Computed values

When ZrHf₄Co (P4/mmm, No. 123) (cell parameters taken from ZrTi₄Co) is calculated with r²SCAN, the density of electronic states g(E) within roughly 0.2 eV on either side of the Fermi level is 0.818 states/eV per atom.